DFT results

Task: estimate the r2SCAN result for Na$_{2}$Si$_{2}$S$_{5}$ (Cmcm).
Answer: hole eff. mass (c direction) 1.7 mₑ, a-axis hole mass m$_{h}$,a 1.9 mₑ and hole effective mass along b 6.3 mₑ

Task: estimate the r2SCAN+U+rVV10 result for cesium thallium chromium chloride (CsTlCrCl$_{6}$) (P312).
Answer: effective hole mass parallel to the ab plane 17 mₑ and hole eff. mass (c direction) 50 mₑ

Q: What does r2SCAN+rVV10 give for C$_{15}$H$_{20}$N$_{4}$ (C2/m)?
A: The m$_{h}$ at 2° to the (100) plane normal is 3.0 mₑ, the m* of holes at 2° from the c-axis is 18 mₑ and the hole effective mass along b is 27 mₑ.

Task: estimate the r2SCAN+rVV10 result for C$_{19}$H$_{14}$Cl$_{2}$O$_{2}$ (P$\bar{1}$).
Answer: effective mass of holes at 5° to the b-axis 7.6 mₑ and m$_{h}$ at 21° to the (100) plane normal 14 mₑ

Q: What does r2SCAN+rVV10 give for K$_{3}$H$_{2}$Br (P$\bar{3}$m1)?
A: The effective hole mass parallel to the ab plane is 8.6 mₑ and the hole eff. mass (c direction) is 49 mₑ.

Task: estimate the r2SCAN result for strontium bismuth oxide (SrBi$_{2}$O$_{4}$) (I4$_{1}$).
Answer: effective hole mass parallel to the ab plane 1.9 mₑ and hole eff. mass (c direction) 12 mₑ

Q: What does r2SCAN+rVV10 give for NaBaP (P-62m)?
A: The effective hole mass parallel to the ab plane is 0.96 mₑ and the hole eff. mass (c direction) is 0.21 mₑ.

Task: estimate the r2SCAN+rVV10 result for ZnS2O6F2 (P-3).
Answer: effective hole mass parallel to the ab plane 2.5 mₑ

Q: What does r2SCAN give for strontium calcium cadmium oxide (SrCaCd$_{2}$O$_{4}$) (Cmmm)?
A: The hole effective mass along b is 0.49 mₑ, the hole eff. mass (c direction) is 1.8 mₑ and the a-axis hole mass m$_{h}$,a is 1.8 mₑ.

Q: What does r2SCAN give for SrF2 (P-62m)?
A: The effective hole mass parallel to the ab plane is 7.2 mₑ and the hole eff. mass (c direction) is 3.8 mₑ.

Q: What does r2SCAN+rVV10 give for C$_{16}$H$_{17}$N (P2$_{1}$)?
A: The a-axis hole mass m$_{h}$,a is 3.0 mₑ and the hole effective mass along b is 17 mₑ.

Task: estimate the r2SCAN+U result for NiMnO$_{2}$(OH) (Cmc2$_{1}$).
Answer: hole eff. mass (c direction) 1.1 mₑ, a-axis hole mass m$_{h}$,a 4.8 mₑ and hole effective mass along b 26 mₑ

Task: estimate the r2SCAN result for K$_{3}$AuSn$_{4}$ intermetallic (Pmmn).
Answer: hole eff. mass (c direction) 0.28 mₑ and a-axis hole mass m$_{h}$,a 0.45 mₑ

Q: What does r2SCAN give for La$_{2}$CuSbS$_{5}$ (Ima2)?
A: The a-axis hole mass m$_{h}$,a is 1.2 mₑ, the hole effective mass along b is 3.9 mₑ and the hole eff. mass (c direction) is 4.0 mₑ.

Q: What does r2SCAN give for lithium cerium silver sulfide (Li$_{3}$Ce$_{2}$AgS$_{6}$) (C2/m)?
A: The hole eff. mass (c direction) is 0.38 mₑ and the hole effective mass along b is 1.2 mₑ.

Q: What does r2SCAN+rVV10 give for Tl$_{2}$TeF (C2/m)?
A: The hole effective mass along b is 0.51 mₑ, the hole mass 31° off [101] is 0.60 mₑ and the hole mass 21° off [10$\bar{1}$] is 0.96 mₑ.

Q: What does r2SCAN+rVV10 give for PtSO$_{4}$ (Ibam)?
A: The a-axis hole mass m$_{h}$,a is 1.6 mₑ, the hole eff. mass (c direction) is 3.0 mₑ and the hole effective mass along b is 4.3 mₑ.

Task: estimate the r2SCAN+U result for Co$_{2}$Fe$_{3}$Cr(PO$_{4}$)$_{6}$ (R3).
Answer: effective hole mass parallel to the ab plane 7.0 mₑ and hole eff. mass (c direction) 19 mₑ

Task: estimate the r2SCAN+rVV10 result for barium aluminum selenide (Ba$_{5}$Al$_{2}$Se$_{8}$) (Cmce).
Answer: hole eff. mass (c direction) 0.69 mₑ, a-axis hole mass m$_{h}$,a 5.1 mₑ and hole effective mass along b 16 mₑ

Task: estimate the r2SCAN+rVV10 result for terbium rhodium bromide (Tb$_{7}$RhBr$_{12}$) (R$\bar{3}$).
Answer: effective hole mass parallel to the ab plane 1.5 mₑ and hole eff. mass (c direction) 2.8 mₑ

Q: What does r2SCAN+rVV10 give for CaZrCl6 (P-31c)?
A: The effective hole mass parallel to the ab plane is 9.4 mₑ and the hole eff. mass (c direction) is 4.9 mₑ.

Q: What does r2SCAN give for BaCdPuO5 (C2/c)?
A: The hole mass 5° off [101] is 13 mₑ and the hole effective mass along b is 23 mₑ.

Task: estimate the r2SCAN+U result for calcium nickel oxide (CaNi$_{2}$O$_{4}$) (P$\bar{1}$).
Answer: hole mass 25° off [1$\bar{1}$0] 1.2 mₑ, hole mass 2° off [110] 2.5 mₑ and hole mass 4° off the ab-plane normal 12 mₑ

Q: What does r2SCAN give for Cs2MgH4 (Pnma)?
A: The a-axis hole mass m$_{h}$,a is 1.6 mₑ, the hole eff. mass (c direction) is 3.4 mₑ and the hole effective mass along b is 8.8 mₑ.

Task: estimate the r2SCAN+rVV10 result for MgGaAlTe4 (I-4).
Answer: effective hole mass parallel to the ab plane 0.86 mₑ and hole eff. mass (c direction) 0.83 mₑ

Q: What does r2SCAN+rVV10 give for aluminum selenide (AlSe) (R$\bar{3}$m)?
A: The effective hole mass parallel to the ab plane is 3.1 mₑ and the hole eff. mass (c direction) is 0.20 mₑ.

Task: estimate the r2SCAN result for barium osmium oxide (BaOs$_{2}$O$_{6}$) (P$\bar{3}$1m).
Answer: effective hole mass parallel to the ab plane 0.90 mₑ and hole eff. mass (c direction) 2.9 mₑ

Q: What does r2SCAN give for kyawthuite (BiSbO$_{4}$)?
A: The m$_{h}$ at 3° to the (100) plane normal is 0.56 mₑ, the m* of holes at 3° from the c-axis is 1.2 mₑ and the hole effective mass along b is 2.1 mₑ.

Task: estimate the r2SCAN+rVV10 result for C$_{18}$H$_{28}$CoN$_{6}$O$_{12}$ (P$\bar{1}$).
Answer: m$_{h}$* along [1$\bar{1}$0] 24 mₑ

Task: estimate the r2SCAN result for iron uranium selenide (FeUSe$_{3}$) (Cmcm).
Answer: hole effective mass along b 2.3 mₑ, hole eff. mass (c direction) 4.3 mₑ and a-axis hole mass m$_{h}$,a 5.4 mₑ

Task: estimate the r2SCAN result for Zn$_{3}$(OH)$_{2}$F$_{4}$ (Pnnm).
Answer: hole eff. mass (c direction) 2.6 mₑ, hole effective mass along b 9.6 mₑ and a-axis hole mass m$_{h}$,a 10 mₑ

Q: What does r2SCAN+rVV10 give for C$_{16}$H$_{13}$ClINO (P$\bar{1}$)?
A: The hole mass 4° off [011] is 2.5 mₑ, the m$_{h}$ at 13° to the (100) plane normal is 7.3 mₑ and the hole mass 14° off [01$\bar{1}$] is 11 mₑ.